DFT results

At the r2SCAN ΔSCF on r2SCAN+rVV10 geometries level, a surface Ru atom (bonded to 9 Ru, and to N and Mo of the adsorbate; 0.2 Å above the adsorbate-free surface's top heavy atom; one of 3 alike) beside intact adsorbed Mo(NMe2)4 on bare Ru(0001) (coverage 0.99 per nm²) (remark: its lab check passed, but had no case like this) shows a core-level Ru 3d5/2 binding energy (from the Fermi level, calibrated to one measured line) of 279.98 eV, a core-level Ru 3d5/2 binding-energy shift (relative to the substrate's own line) of -0.01 eV, an initial-state part of the Ru 3d5/2 shift (relative to the substrate's own line) of -0.06 eV and a final-state (screening) part of the Ru 3d5/2 shift (relative to the substrate's own line) of 0.05 eV.